C2H5SH(ads) on clean Ni(100), undissociated, 1.04 molecules/nm²
functional: rev-vdW-DF2
remark: at best metastable, as a reacted form is lower in r2SCAN+rVV10
minimum S-Ni distance between adsorbate S and surface Ni: 2.14 Å